According to r2SCAN, Sc2(TeO3)3 (P21/c) (remark: without LO-TO splitting) has a highest zone-center phonon of 823 cm-1.
According to r²SCAN+rVV10, KMgAs (P4/nmm) (remark: without LO-TO splitting) has a highest zone-center phonon of 303 cm-1.
At the r2SCAN level, MgP4O11 (P21/c) (remark: without LO-TO splitting) shows a highest zone-center phonon of 1364 cm-1.
At the r2SCAN level, SmCuS2 (P21/c) (remark: without LO-TO splitting) shows a highest zone-center phonon of 314 cm-1.
At the r²SCAN+rVV10 level, RbSb2F7 (P21/c) (remark: without LO-TO splitting) shows a highest zone-center phonon of 571 cm-1.
At the r2SCAN level, CsCl-type MgRh (Pm-3m) (remark: without LO-TO splitting) shows a highest zone-center phonon of 283 cm-1.
At the r2SCAN level, Hf3AlN (Cmcm) (remark: without LO-TO splitting) shows a highest zone-center phonon of 531 cm-1.
At the r2SCAN level, ZnC4O4·2H2O (C2/c) (remark: without LO-TO splitting) shows a highest zone-center phonon of 3544 cm-1.
According to r²SCAN+U+rVV10, Mn4SiO4(TeO3)Cl2 (P21/m) (remark: without LO-TO splitting) has a highest zone-center phonon of 940 cm-1.
According to r²SCAN+U+rVV10, K2MoBr5Cl (C2) (remark: has imaginary modes; without LO-TO splitting) has a highest zone-center phonon of 318 cm-1.
At the r²SCAN+rVV10 level, Ag2Ga2TeSe3 (C2) (remark: without LO-TO splitting) shows a highest zone-center phonon of 240 cm-1.
At the r²SCAN+rVV10 level, Ga2Te5 (C2/m) (remark: without LO-TO splitting) shows a highest zone-center phonon of 250 cm-1.